First-principles data

Q: What does DFT-r2SCAN give for Ga₂AlP₃ (space group Cmc2₁, no. 36) (Cmc21-type order, 56% pairs of dissimilar atoms) (remark: doubtful: it includes the strain energy of another functional's geometry)?
A: The energy relative to the Cmc21 ordering with 44% unlike pairs is 0.603 meV/atom.